HSE06 run on YInSe3 (R3m, #160) finished: calculated VBM–CBM gap = 1.5 eV
r²SCAN run on PdCu2Zn6 (P-62m, #189) finished: imaginary part of the interband dielectric function at 3 eV = 14, imaginary part of the interband dielectric function at 5 eV = 5.0
r²SCAN run on FeRh4IrPt2 (P2/m, #10) finished: Fe 3d partial density of states at the Fermi level per eV per Fe atom = 0.45, Rh 4d partial density of states at the Fermi level per eV per Rh atom = 1.06, Ir 5d partial density of states at the Fermi level per eV per Ir atom = 0.73, Pt 5d partial density of states at the Fermi level per eV per Pt atom = 0.94
r²SCAN run on Hf2ZrN4 (Cmcm, #63) finished: K_0 = 246 GPa
r²SCAN run on Ta3V8Ir (R3m, #160) finished: bare Drude plasma energy = 3.35 eV, lowest of the three principal unscreened plasma energies = 3.23 eV, energy of the lowest plasmon mode = 21.29 eV, solar absorptance of an opaque sample = 38 %, visible light transmission (VLT) through a 10 nm film = 13 %, spectral width of the hyperbolic regime = 0.00 eV
r²SCAN run on Au4Sn3 (I-43d, #220) finished: plasma frequency ω_p = 5.62 eV, Fermi velocity v_F (rms) = 8.04 ×10⁵ m/s, ρ_0λ product = 13.5 ×10⁻¹⁶ Ω m²
r²SCAN+U run on TlNiPdF5 (Imma, #74) finished: electron effective mass along the b axis = 1.4 m₀, electron effective mass along [001] = 1.5 m₀, effective mass of electrons along the crystallographic a axis = 16 m₀
r²SCAN run on CsNa2GaF6 (R3, #146) finished: m_e* (∥ ab) = 0.57 m₀, electron effective mass along [001] = 0.53 m₀